Calculated properties

Within HSE06 ΔSCF on r2SCAN+rVV10 geometries, a Cl atom (in AlClH2N; bonded to Al; accepting an H bond from N) of the adsorbed product of the step N-AlMeCl* + NH3 → N-AlCl(NH2)* + CH4 (earlier: AlMe2Cl monomer binds at N-H and loses Me as CH4) on β-Si3N4(0001) termination carrying 6.0 NH2 + 6.0 NH per nm² (coverage 0.67 × 10¹⁴ cm⁻²) (remark: not checked against measurements; the product may have lower forms) is found to have a core-level Cl 2p3/2 binding-energy shift (relative to Cl bonded to Al in gaseous AlMe2Cl) of -2.81 eV.
Within PBEsol ΔSCF on r2SCAN+rVV10 geometries, a Cl atom (bonded to 3 Rh of the surface) of reacted SiCl4 (split into Cl3Si (on Rh) and Cl (on Rh)) on clean Rh(111) surface (coverage 1.01 × 10¹⁴ cm⁻²) (remark: not checked against measurements; other products may be lower) is found to have a chemical shift of the chlorine 2p3/2 binding energy relative to chlorine bonded to silicon in SiCl4 vapour, corrected by adding the work function of the adsorbate-free surface of -2.64 eV.
Within PBEsol ΔSCF on r2SCAN+rVV10 geometries, a Cl atom (in Cl2In; bonded to In, and to Si of the surface) of reacted InCl3 (split into Cl2In (on Co and Si) and Cl (on Co and Si)) on CoSi2(111) (bare, Si-Co-Si termination) (coverage 0.91 × 10¹⁴ cm⁻²) (remark: not checked against measurements; other products may be lower) is found to have a chemical shift of the chlorine 2p3/2 binding energy relative to chlorine bonded to indium in InCl3 vapour, corrected by adding the work function of the adsorbate-free surface of -2.10 eV.
A Cl atom (in ClMo; bonded to Mo) of reacted MoCl5 (split into ClMo (on Mo) and 4 × Cl (on Mo)) on clean Mo(110) surface (coverage 0.89 × 10¹⁴ cm⁻²) was studied in PBEsol ΔSCF on r2SCAN+rVV10 geometries (remark: not checked against measurements; other products may be lower; a charge-transfer final state, so the main line may lie higher), where its chemical shift of the chlorine 2p3/2 binding energy relative to chlorine bonded to hydrogen in HCl vapour, corrected by adding the work function of the adsorbate-free surface equals -4.67 eV.